Mg2Ag4Si2Se5S3 in P1 was studied in r²SCAN, where its reciprocal of the direction-averaged inverse hole effective mass equals 0.694 m0, its Hill shear modulus equals 15.42 GPa, its aggregate Young's modulus Y (VRH) equals 42.18 GPa, its maximum phonon frequency at Γ (simulation cell) equals 502.3 cm^-1, its energy of mixing ΔE$_{mix}$ (reference states: MgAg$_2$SiSe$_4$ and MgAg$_2$SiS$_4$, both in space group Pmn21) equals 6.472 meV per atom and its Voigt-Reuss-Hill Poisson ratio ν$_{VRH}$ equals 0.368.

ZnBe$_4$SSe$_4$ in I-4m2, tetragonal was studied in EV93, where its reciprocal of the direction-averaged inverse hole effective mass equals 0.482 m0.

Within PBEsol, Mg2SnGeP4 in I-4 is found to have a reciprocal of the direction-averaged inverse hole effective mass of 0.291 m0, a Hill shear modulus of 27.98 GPa, an aggregate Young's modulus Y (VRH) of 73.32 GPa, a c$_{11}$ of 92.83 GPa and a c$_{12}$ of 49.60 GPa.

Within r²SCAN, Ra2Mg4Se3S3 in C2 is found to have a reciprocal of the direction-averaged inverse hole effective mass of 0.471 m0, a maximum phonon frequency at Γ (simulation cell) of 314.4 cm^-1 and an energy of mixing ΔE$_{mix}$ (reference states: RaMg$_2$S$_3$ and RaMg$_2$Se$_3$, both in space group Immm) of -0.418 meV per atom.

Ca2LaRuO6 in P-1 was studied in r²SCAN (remark: not the ground state), where its reciprocal of the direction-averaged inverse hole effective mass equals 3.096 m0 and its largest atomic spin magnetic moment equals 1.820 μ_B.

Ga$_4$InN$_5$ in Immm, orthorhombic was studied in PBEsol, where its reciprocal of the direction-averaged inverse hole effective mass equals 0.610 m0, its Hill shear modulus equals 130.6 GPa, its aggregate Young's modulus Y (VRH) equals 325.7 GPa, its maximum phonon frequency at Γ (simulation cell) equals 628.0 cm^-1, its Voigt-Reuss-Hill Poisson ratio ν$_{VRH}$ equals 0.247 and its polycrystalline longitudinal elastic wave velocity v$_l$ equals 7.131 km/s.

Ga2AlBN4 in P-42m was studied in LDA, where its reciprocal of the direction-averaged inverse hole effective mass equals 0.623 m0, its Hill shear modulus equals 141.4 GPa, its aggregate Young's modulus Y (VRH) equals 356.4 GPa, its c$_{11}$ equals 377.4 GPa, its c$_{12}$ equals 180.3 GPa and its c$_{13}$ equals 189.0 GPa.

MgHg$_2$Zn$_2$Se$_5$ in Imm2, orthorhombic was studied in PBEsol (remark: doubtful: the gap is so narrow that the bands may be inverted), where its reciprocal of the direction-averaged inverse hole effective mass equals 0.091 m0.

In$_6$GaSbAs$_6$ in R3m, rhombohedral was studied in HSE06 (remark: doubtful: the gap is so narrow that the bands may be inverted), where its reciprocal of the direction-averaged inverse hole effective mass equals 0.066 m0.

Ba$_2$CdO$_3$ in Immm, orthorhombic was studied in SCAN+rVV10 (remark: doubtful), where its reciprocal of the direction-averaged inverse hole effective mass equals 0.997 m0.

Na$_7$LiO$_4$ in P-43m, cubic was studied in LDA (remark: doubtful), where its reciprocal of the direction-averaged inverse hole effective mass equals 5.056 m0.

KIn$_3$Br$_4$ in Cmmm, orthorhombic was studied in PBEsol (remark: doubtful), where its reciprocal of the direction-averaged inverse hole effective mass equals 0.235 m0.